Calculated properties

crystal  system  method  remark  result
Cd-substituted wurtzite ZnS (16.7% cation-site substitution)  single-domain, fully relaxed Zn$_{40}$Cd$_8$S$_{48}$ supercell, one special quasi-random structure  HSE06  not checked against measurements  d33 2.6 pm/V; d31 -1.5 pm/V; d15 -4.2 pm/V; d$_{33}$,f of a substrate-clamped film along the c axis 1.56 pm/V
HfO$_2$ (polar orthorhombic, Pca2_1) with Sr on 3.12% of cation sites and O-site vacancies of which 1.56% of O sites are compensating and 1.56% uncompensated  cell and ions relaxed to zero stress, single Hf$_{31}$SrO$_{62}$ SQS cell, single-domain state, 1 along the long axis, 3 along P measured from the fluorite phase  LDA  not checked against measurements  d33 -3.1 pm/V; d31 -0.6 pm/V; d32 -2.2 pm/V; d15 -1.1 pm/V; d24 7.6 pm/V; d$_{33}$,f of a substrate-clamped film along the c axis -4.15 pm/V
polar o-Hf$_{0.25}$Zr$_{0.75}$O$_2$ with 3.12% of the cations replaced by Ba and 1.56% of the O sites left vacant as compensation  cell and ions relaxed to zero stress, single Zr$_{24}$Hf$_7$BaO$_{63}$ SQS cell, single-domain state, 1 along the long axis, 3 along P measured from the fluorite phase  r2SCAN  not checked against measurements  d33 -1.7 pm/V; d31 -3.9 pm/V; d32 -3.6 pm/V; d15 -4.2 pm/V; d24 7.3 pm/V; d$_{33}$,f of a substrate-clamped film along the c axis -3.89 pm/V
polar orthorhombic (Pca21) HfO2 with Li on 6.25% of the cation sites and compensating vacancies on 4.69% of the O sites  stress-free, one quasi-random Hf30Li2O61 cell, single domain, axis 1 the long one and 3 along the polarization as counted from fluorite  r²SCAN+rVV10  not checked against measurements; uncertain, as one strain is very soft  d33 -1.0 pm/V; d31 6.9 pm/V; d32 -5.3 pm/V; d15 8.4 pm/V; d24 14.9 pm/V
polar orthorhombic (Pca21) ZrO2 with Ba on 6.25% of the cation sites and Nb on 12.5% of the cation sites  stress-free, one quasi-random Zr26Nb4Ba2O64 cell, single domain, axis 1 the long one and 3 along the polarization as counted from fluorite  r2SCAN  not checked against measurements  d33 -1.9 pm/V; d31 -10.1 pm/V; d32 -5.4 pm/V; d15 -6.9 pm/V; d24 7.7 pm/V; d$_{33}$,f of a substrate-clamped film along the c axis -5.88 pm/V
wurtzite GaN alloyed with Sr and Zr at 8.33% and 8.33% of the cation sites, respectively  single-domain, fully relaxed Ga$_{40}$Sr$_4$Zr$_4$N$_{48}$ supercell, one special quasi-random structure  r²SCAN+rVV10  this method missed its lab check  d33 4.7 pm/V; d31 -2.2 pm/V; d15 -4.5 pm/V; d$_{33}$,f of a substrate-clamped film along the c axis 3.13 pm/V
polar o-Hf$_{0.75}$Zr$_{0.25}$O$_2$ with 6.25% of the cations replaced by Al and 1.56% of the O sites left vacant as compensation  cell and ions relaxed to zero stress, single Hf$_{23}$Zr$_7$Al$_2$O$_{63}$ SQS cell, single-domain state, 1 along the long axis, 3 along P measured from the fluorite phase  PBEsol  not checked against measurements  d33 -2.3 pm/V; d31 -5.5 pm/V; d32 -2.0 pm/V; d15 -8.5 pm/V; d24 13.3 pm/V; d$_{33}$,f of a substrate-clamped film along the c axis -4.31 pm/V
polar o-Hf$_{0.25}$Zr$_{0.75}$O$_2$ with 6.25% of the cations replaced by Ga and 1.56% of the O sites left vacant as compensation  cell and ions relaxed to zero stress, single Zr$_{23}$Hf$_7$Ga$_2$O$_{63}$ SQS cell, single-domain state, 1 along the long axis, 3 along P measured from the fluorite phase  r2SCAN  not checked against measurements  d33 -0.9 pm/V; d31 -4.2 pm/V; d32 -3.2 pm/V; d15 -4.8 pm/V; d24 13.6 pm/V; d$_{33}$,f of a substrate-clamped film along the c axis -2.97 pm/V
Mg-substituted wurtzite ZnS (33.3% cation-site substitution)  single-domain, fully relaxed Zn$_{32}$Mg$_{16}$S$_{48}$ supercell, one special quasi-random structure  LDA  not checked against measurements  d33 5.0 pm/V; d31 -2.7 pm/V; d15 -6.7 pm/V; d$_{33}$,f of a substrate-clamped film along the c axis 2.93 pm/V
polar o-HfO$_2$ co-doped with cation-site Gd (12.5%) and anion-site F (6.25%)  cell and ions relaxed to zero stress, single Hf$_{28}$Gd$_4$O$_{60}$F$_4$ SQS cell, single-domain state, 1 along the long axis, 3 along P measured from the fluorite phase  r2SCAN  not checked against measurements  d33 -1.6 pm/V; d31 -2.4 pm/V; d32 -1.5 pm/V; d15 -2.3 pm/V; d24 7.5 pm/V; d$_{33}$,f of a substrate-clamped film along the c axis -2.90 pm/V
polar o-Hf$_{0.75}$Zr$_{0.25}$O$_2$ with 3.12% of the cations replaced by Ca and 1.56% of the O sites left vacant as compensation  cell and ions relaxed to zero stress, single Hf$_{23}$Zr$_8$CaO$_{63}$ SQS cell, single-domain state, 1 along the long axis, 3 along P measured from the fluorite phase  PBEsol  not checked against measurements  d33 -2.0 pm/V; d31 -1.8 pm/V; d32 -2.5 pm/V; d15 -2.4 pm/V; d24 7.7 pm/V; d$_{33}$,f of a substrate-clamped film along the c axis -3.39 pm/V
polar orthorhombic (Pca21) Hf0.5Zr0.5O2 with Ba on 3.12% of the cation sites and W on 3.12% of the cation sites  stress-free, one quasi-random Hf15Zr15BaWO64 cell, single domain, axis 1 the long one and 3 along the polarization as counted from fluorite  r²SCAN+rVV10  not checked against measurements  d33 -3.2 pm/V; d31 -6.3 pm/V; d32 -1.5 pm/V; d15 -4.0 pm/V; d24 8.5 pm/V; d$_{33}$,f of a substrate-clamped film along the c axis -5.38 pm/V
Pca2₁ Hf$_{0.5}$Zr$_{0.5}$O$_2$ with Al on 6.25% and P on 6.25% of the cation sites  cell and ions relaxed to zero stress, single Hf$_{14}$Zr$_{14}$Al$_2$P$_2$O$_{64}$ SQS cell, single-domain state, 1 along the long axis, 3 along P measured from the fluorite phase  HSE06  not checked against measurements; uncertain, as one strain is very soft; functionals disagree widely  d33 0.2 pm/V
Pca2₁ HfO$_2$ with Sc on 9.38% and V on 9.38% of the cation sites  cell and ions relaxed to zero stress, single Hf$_{26}$Sc$_3$V$_3$O$_{64}$ SQS cell, single-domain state, 1 along the long axis, 3 along P measured from the fluorite phase  r²SCAN+rVV10  not checked against measurements; uncertain, as one strain is very soft; functionals disagree widely  d33 -4.4 pm/V
polar orthorhombic (Pca21) Hf0.25Zr0.75O2 with La on 6.25% of the cation sites and compensating vacancies on 1.56% of the O sites  stress-free, one quasi-random Zr23Hf7La2O63 cell, single domain, axis 1 the long one and 3 along the polarization as counted from fluorite  LDA  not checked against measurements  d33 -3.8 pm/V; d31 -0.6 pm/V; d32 -3.1 pm/V; d15 -2.3 pm/V; d24 8.3 pm/V; d$_{33}$,f of a substrate-clamped film along the c axis -5.08 pm/V
Ca-substituted wurtzite ZnS (25% cation-site substitution)  single-domain, fully relaxed Zn$_{36}$Ca$_{12}$S$_{48}$ supercell, one special quasi-random structure  PBEsol  not checked against measurements; uncertain, as one strain is very soft  d33 17.1 pm/V; d31 -9.1 pm/V; d15 -12.9 pm/V
wurtzite AlN alloyed with Ga and Gd at 4.17% and 4.17% of the cation sites, respectively  single-domain, fully relaxed Al$_{44}$Ga$_2$Gd$_2$N$_{48}$ supercell, one special quasi-random structure  HSE06  the same calculation in r2SCAN+rVV10 missed its lab check  d33 5.8 pm/V; d31 -2.4 pm/V; d15 -3.1 pm/V; d$_{33}$,f of a substrate-clamped film along the c axis 4.26 pm/V
wurtzite GaN alloyed with Zn and Ge at 12.5% and 12.5% of the cation sites, respectively  single-domain, fully relaxed Ga$_{36}$Zn$_6$Ge$_6$N$_{48}$ supercell, one special quasi-random structure  HSE06  the same calculation in r2SCAN+rVV10 missed its lab check  d33 2.5 pm/V; d31 -1.3 pm/V; d15 -3.0 pm/V; d$_{33}$,f of a substrate-clamped film along the c axis 1.83 pm/V
Pca2₁ HfO$_2$ with Ca on 6.25% and W on 6.25% of the cation sites  cell and ions relaxed to zero stress, single Hf$_{28}$Ca$_2$W$_2$O$_{64}$ SQS cell, single-domain state, 1 along the long axis, 3 along P measured from the fluorite phase  r2SCAN  not checked against measurements  d33 -1.7 pm/V; d31 -5.9 pm/V; d32 -1.6 pm/V; d15 -4.1 pm/V; d24 7.1 pm/V; d$_{33}$,f of a substrate-clamped film along the c axis -3.70 pm/V
polar orthorhombic (Pca21) HfO2 with Mg on 3.12% of the cation sites and Mo on 3.12% of the cation sites  stress-free, one quasi-random Hf30MgMoO64 cell, single domain, axis 1 the long one and 3 along the polarization as counted from fluorite  LDA  not checked against measurements  d33 -2.4 pm/V; d31 -2.4 pm/V; d32 -1.7 pm/V; d15 -2.1 pm/V; d24 8.0 pm/V; d$_{33}$,f of a substrate-clamped film along the c axis -3.78 pm/V
polar o-Hf$_{0.25}$Zr$_{0.75}$O$_2$ with 12.5% of the cations replaced by La and 3.12% of the O sites left vacant as compensation  cell and ions relaxed to zero stress, single Zr$_{21}$Hf$_7$La$_4$O$_{62}$ SQS cell, single-domain state, 1 along the long axis, 3 along P measured from the fluorite phase  PBEsol  not checked against measurements; the polar phase is strongly distorted  d33 -0.6 pm/V; d31 0.6 pm/V; d32 -1.7 pm/V; d15 2.7 pm/V; d24 11.2 pm/V; d$_{33}$,f of a substrate-clamped film along the c axis -1.02 pm/V
Pca2₁ ZrO$_2$ with Sc on 12.5% and W on 6.25% of the cation sites  cell and ions relaxed to zero stress, single Zr$_{26}$Sc$_4$W$_2$O$_{64}$ SQS cell, single-domain state, 1 along the long axis, 3 along P measured from the fluorite phase  r2SCAN  not checked against measurements  d33 -2.6 pm/V; d31 -8.1 pm/V; d32 -3.1 pm/V; d15 -7.5 pm/V; d24 7.1 pm/V; d$_{33}$,f of a substrate-clamped film along the c axis -5.18 pm/V
polar orthorhombic (Pca21) ZrO2 with Al on 6.25% of the cation sites and H on 3.12% of the anion sites  stress-free, one quasi-random Zr30Al2O62H2 cell, single domain, axis 1 the long one and 3 along the polarization as counted from fluorite  r²SCAN+rVV10  not checked against measurements  d33 -3.8 pm/V; d31 -2.6 pm/V; d32 -2.9 pm/V; d15 -3.4 pm/V; d24 8.8 pm/V; d$_{33}$,f of a substrate-clamped film along the c axis -5.60 pm/V